DFT results

BaNi2P4 (I4/mmm) was studied in DFT (r2SCAN), where its pressure coefficient of the highest-frequency mode equals 8.9 cm-1/GPa, its −∂ln ν/∂ln V for the topmost phonon mode equals 2.09, its minimum mode Grüneisen parameter for frequencies at or above 50 cm-1 equals -0.5 and its incompressibility equals 107 GPa.